Calculated properties

alpha-TiO (C2/m, #12) by GFN1-xTB (tight binding) (remark: doubtful: it relaxed to a cell whose proportions differ from the given one's by over 8%) → DOS near E$_F$ (about ±0.2 eV) 1.282 states/eV per atom
CuCd4As3 (P-6m2), at 2 GPa by revPBE → DOS near E$_F$ (about ±0.2 eV) 0.326 states/eV per atom
Ag3Zn3Ge2 (Pmm2), +2.4% biaxial strain in the (001) plane, other dimensions held by r2SCAN → DOS near E$_F$ (about ±0.2 eV) 0.327 states/eV per atom, mean biaxial stress (tension positive) 3.728 GPa
IrW (Pm-3m, #221) by WC → DOS near E$_F$ (about ±0.2 eV) 1.605 states/eV per atom, mean carrier speed at the Fermi energy 4.452 10⁵ m/s